First-principles data

β-Si3N4(0001) with NH2 and NH coverages of 6.0 and 6.0 nm⁻², recoil ejection of NH2 from the surface, kick along the outward normal to the group NH2 as a whole, which has 1 N-Si bond to the surface and whose N lies 0.86 Å below the highest atom, 1.50 nm² cell at 0 K, one trajectory after a recoil of 5.573 eV / r2SCAN molecular dynamics / maximum attractive force on the departing NH2 3.94 eV/Å / height gain of the NH2 at peak restoring force 0.590 Å / angle of departure from the surface normal as the recoiling NH2 comes clear 42 deg / tangential translational energy of the NH2 fragment as it breaks free of the surface 0.18 eV / rotation-vibration kinetic energy of the NH2 fragment as it breaks free of the surface 0.05 eV / kinetic energy in the slab upon escape of the NH2 species 0.33 eV